Computed values

| crystal | space group | theory | remark | result |
|---|---|---|---|---|
| C₁₆H₂₈N₁₀O₁₀Zn | P1̄, No. 2 | r2SCAN+rVV10 | - | energy above hull 191 meV/atom; cohesive energy 4.53 eV/atom; density 1.70 g/cm³ |
| ErYCu2O2S2 | P4mm | r2SCAN shifted to the HSE06 gap | - | refractive index at 589 nm (across c) 2.65; refractive index at 589 nm (along c) 2.52 |
| Sc₄ZrPd intermetallic | P4/mmm, No. 123 | DFT-r2SCAN | - | elastic constant (C11) 129 GPa; elastic constant (C12) 42.9 GPa; elastic constant (C13) 56.0 GPa; elastic constant (C33) 89.1 GPa; elastic constant (C44) 44.1 GPa; elastic constant (C66) 28.6 GPa |
| C14 Fe₂Ti | - | DFT-r2SCAN | - | field gradient Vzz (Ti) 0.00 ×10²¹ V/m² |
| K2AcNpSe4 | P2/m | DFT-HSE06 | - | calculated band gap 2.07 eV |
| ScMg2TiCu4 | P4/mmm | DFT-r2SCAN | metallic, and in good metals electrons carry most of the heat | bulk over shear modulus 1.97; longitudinal sound speed 5.51 km/s; transverse sound speed 3.03 km/s; mean sound speed 3.38 km/s; Debye temperature 406 K; minimum lattice thermal conductivity 1.1 W/(m K) |
| FeB₂O₄ | P1̄, No. 2 | r2SCAN+U | - | nearest neighbours (B–O) 1.44 Å; nearest neighbours (Fe–O) 2.10 Å |
| HfIrZn11 | C2/m | DFT-r2SCAN | - | states at the Fermi level 0.27 per eV per atom |
| Zr₄Ni₂In₅ intermetallic | P2/m, No. 10 | DFT-r2SCAN | - | plasma frequency 2.83 eV; rms Fermi velocity 3.82 ×10⁵ m/s; resistivity times mean free path 25.2 ×10⁻¹⁶ Ω m²; lowest plasma frequency 2.16 eV; highest plasma frequency 3.80 eV; resistivity times mean free path along best axis 15.3 ×10⁻¹⁶ Ω m² |
| barium rhodium iridium boride BaRhIrB₂ | I4̄m2, No. 119 | DFT-r2SCAN | - | states at the Fermi level per eV per atom of its element (Ba 5d) 0.30; states at the Fermi level per eV per atom of its element (Rh 4d) 0.21; states at the Fermi level per eV per atom of its element (Ir 5d) 0.15; states at the Fermi level per eV per atom of its element (B 2p) 0.16 |
| Ba5Ga2 | Ibam | DFT-r2SCAN | - | states at the Fermi level per eV per atom of its element (Ba 5d) 0.23; states at the Fermi level per eV per atom of its element (Ga 4s) 0.008; states at the Fermi level per eV per atom of its element (Ga 4p) 0.35 |
| MnNi4Au | F-43m | DFT-r2SCAN | - | nearest neighbours (Ni–Ni) 2.35 Å; nearest neighbours (Mn–Ni) 2.76 Å; nearest neighbours (Ni–Au) 2.76 Å |
| TaRuPt₂ intermetallic | I4/mmm, No. 139 | DFT-r2SCAN | - | nearest neighbours (Pt–Pt) 2.74 Å; nearest neighbours (Ta–Ru) 2.74 Å |
| barium strontium sulfide BaSr₂S₃ | Immm, No. 71 | r2SCAN+rVV10 | - | bulk modulus 51 GPa |
| Pa2N2S | P-3m1 | r2SCAN shifted to the HSE06 gap | - | calculated onset above band gap 0.00 eV; onset of direct absorption at 10 per μm 0.36 eV; direct absorption at 589 nm 16 per μm; efficiency of an ideal solar cell 0.5 μm thick by direct absorption 5.1 % |
| Mg5In6 | C2/m | DFT-r2SCAN | - | reflectance (450 nm) 86 %; reflectance (550 nm) 84 %; reflectance (633 nm) 84 %; reflectance (650 nm) 83 % |